DFT results

formula & space group & functional & remark & direct absorption edge (α = 1 μm⁻¹) [eV] & calculated energy difference ΔE (absorption onset minus band gap) [eV] & direct absorption edge (α = 10 μm⁻¹) [eV] & 589 nm absorption coefficient due to k-conserving transitions [per μm] & ideal PCE at 0.5 μm absorber thickness (direct transitions only) [%] \\
\hline
BaNd2O4 & Pnma & r2SCAN shifted to the HSE06 gap & 4f levels left out & 5.00 & 0.45 & 5.78 & 0.00 & 0.0 \\
CsK2In3F12 & R-3m & r2SCAN shifted to the HSE06 gap & - & 6.81 & 0.14 & 7.79 & 0.00 & 0.0 \\
gadolinium titanate & Cmc21 & r2SCAN shifted to the HSE06 gap & - & 5.05 & 0.27 & 5.36 & 0.00 & 0.0 \\
zircon lutetium orthovanadate & - & r2SCAN shifted to the HSE06 gap & - & 4.75 & 0.27 & 5.17 & 0.00 & 0.0 \\
InGaSnO5 & P2/m & r2SCAN shifted to the HSE06 gap & - & 3.76 & 0.51 & 4.74 & 0.00 & 1.0 \\
Cs2KFeOF5 & I4mm & r2SCAN+U shifted to the HSE06 gap & - & 3.75 & 0.09 & 5.07 & 0.00 & 0.3 \\
(H3O)Nd(SO4)2 & P21/c & r2SCAN+rVV10 shifted to the HSE06 gap & 4f levels left out & 7.63 & 0.07 & 8.03 & 0.00 & 0.0 \\
NaSmCoWO6 & P21 & r2SCAN+U shifted to the HSE06 gap & 4f levels left out & 3.75 & 0.17 & 4.16 & 0.00 & 0.6 \\
Li2PbGeBr6 & R3 & r2SCAN shifted to the HSE06 gap+SOC & - & 3.12 & 0.03 & 3.49 & 0.00 & 3.1 \\
C16H11MnN4O3 & P-1 & r2SCAN+rVV10 shifted to the HSE06 gap & - & 3.50 & 0.05 & 4.19 & 0.00 & 0.8 \\
Cs3Y2BiSe6 & C2/m & r2SCAN+rVV10 shifted to the HSE06 gap & - & 3.39 & 0.40 & 3.56 & 0.00 & 1.6 \\
Rb6CaBr8 & R-3 & r2SCAN+rVV10 shifted to the HSE06 gap & - & 5.42 & 0.03 & 6.21 & 0.00 & 0.0 \\
C8H9N3S & P21 & r2SCAN+rVV10 shifted to the HSE06 gap & - & 4.47 & 0.04 & 4.48 & 0.00 & 0.0 \\
KScVCl6 & P-31c & r2SCAN+U+rVV10 shifted to the HSE06 gap & - & 3.41 & 0.08 & 3.48 & 0.00 & 1.0 \\
HfTiSnO6 & P42nm & r2SCAN shifted to the HSE06 gap & - & 4.47 & 0.76 & 4.92 & 0.00 & 0.0 \\
NaGdCl4 & P-1 & r2SCAN+rVV10 shifted to the HSE06 gap & - & 5.92 & 0.16 & 6.08 & 0.00 & 0.0 \\
AlO(OH) & Pmn21 & r2SCAN shifted to the HSE06 gap & - & 7.92 & 0.06 & 8.76 & 0.00 & 0.0 \\
BaVO3(IO3) & P1 & r2SCAN shifted to the HSE06 gap & - & 4.20 & 0.17 & 4.27 & 0.00 & 0.0 \\
CsCeBr4 & Cmcm & r2SCAN+U shifted to the HSE06 gap & - & 5.88 & 1.18 & 6.78 & 0.00 & 0.0 \\
vanadium dioxyfluoride & P1 & r2SCAN shifted to the HSE06 gap & - & 3.23 & 0.22 & 3.63 & 0.00 & 2.8 \\
C4H14Cl2N2OV & C2/c & r2SCAN+rVV10 shifted to the HSE06 gap & - & 6.61 & 2.32 & 6.86 & 0.00 & 0.0 \\
TiSnO3 & P21/m & r2SCAN+rVV10 shifted to the HSE06 gap & - & 3.39 & 0.31 & 3.76 & 0.00 & 1.8 \\
ferrous pyrophosphate & P21/c & r2SCAN+U shifted to the HSE06 gap & - & 4.20 & 0.19 & 6.65 & 0.00 & 0.0 \\
NaVMoO6 & Cm & r2SCAN shifted to the HSE06 gap & - & 4.28 & 0.03 & 4.58 & 0.00 & 0.0 \\